compound; symmetry; system; observed; method; remark; result
L12 Ni3Fe(1 1 1); -; 4.1 Å slab; -; PBE; -; work function Φ 5.0 eV
hexagonal MoSSe; P-6m2; point defect V(S)⁰, supercell size: 24 atoms, reference: pure elements; -; LDA; doubtful: it includes the strain energy of another functional's geometry; formation energy 3.6 eV
monoclinic ordered ZrSe1.5S0.5; Cm; free-standing 2D crystal, 2-layer stack; -; r²SCAN; -; computed bandgap 0.6 eV
monoclinic Li3LaCSe; Cm; point defect P(Se), on 1 of 4 sublattice sites; -; PET-OMat-S (machine-learned potential); -; ΔE_sub 1.6 eV
rhombohedral ordered Ge0.875Si0.125; R3m; point defect V(Si)⁰, 32-atom cell, Si-rich growth conditions; -; PBE; doubtful; formation energy 2.0 eV
rock-salt AgCl(0 0 1); Fm-3m; 14.0 Å slab; AgCl (Fm-3m): electron affinity = 3 eV; PBE0@PBE; -; E_vac − E_CBM 3.8 eV
In; I4/mmm; (110) surface, 17.1 Å film; In (I4/mmm): mean surface energy = 0.6 J/m²; PBE; -; surface energy γ 0.3 J/m^2
rhombohedral Sb2Se2Te; R3m; free-standing 2D crystal, 1-layer-thick film; -; PBE+D3(BJ); -; cleaving energy 0.5 J/m^2
monoclinic Mg2ZnCl6; C2/m; -; -; LDA; -; formation enthalpy -1.8 eV per atom
rhombohedral ordered InSe0.5S0.5; R3m; free-standing 2D crystal, 4-layer stack; -; PBE+D3(BJ); -; cleaving energy 0.3 J/m^2
γ-AlH3(0 1 0); -; 3.7 Å slab; -; PBE; doubtful: it includes the strain energy of another functional's geometry; surface energy γ 0.4 J/m^2
TiO2; Pnma; Sn substituting for Ti, 1 in 8; undoped TiO2 (anatase, I41/amd): band gap = 3.2 eV (bulk); PBE; -; "computed largest energy gap near the Fermi level 2.837 eV; computed ε(lowest unoccupied) − ε(highest occupied) 2.837 eV"
rhombohedral ordered AlP0.2As0.8; R3m; -; -; PBE+D3; -; computed bandgap 1.6 eV
rhombohedral ordered Mg0.5Zn0.5O(10-10); R-3m; 3.5 Å slab; -; MACE-MPA-0 (machine-learned potential); -; surface energy γ 1.4 J/m^2
monoclinic MgSiO3; C2/m; point defect V(Mg)⁰, 30 atoms per supercell; -; BLYP; doubtful: the moment doesn't fit the electron count, so bands are partly filled on this k-mesh; "M_tot per cell 1.79 μB; largest on-site spin moment 0.520 μB"
InSbSeTe2; R3m; -; -; HSE06; -; computed minimum direct band gap 1.071 eV